{"compound": "vacuum-separated ZrO₂ (101) slab containing 5 cation planes and constructed from the tetragonal structure (space group P42/nmc)", "system": "hkl in the 3.6 × 3.6 × 5.2 Å cell setting, 6 H₂O/45 Å² adsorbed on each face", "method": "PBEsol on r2SCAN+rVV10 geometries", "remark": "not checked against measurements", "energy relative to the bulk monoclinic (P21/c) phase and free H2O at 0 K [meV per cation]": -178.2, "energy of the crystal that it was cut from relative to the bulk monoclinic (P21/c) phase [meV per cation]": 78.7}
{"compound": "slab model of the antipolar orthorhombic Pbca HfO₂ (100) surface (free-standing, 6 cation layers)", "system": "hkl in the 10.0 × 5.2 × 5.0 Å cell setting, 3 H₂O/26 Å² adsorbed on each face", "method": "LDA on r2SCAN+rVV10 geometries", "remark": "not checked against measurements", "energy relative to the bulk monoclinic (P21/c) phase and free H2O at 0 K [meV per cation]": -252.7, "energy of the crystal that it was cut from relative to the bulk monoclinic (P21/c) phase [meV per cation]": 28.9}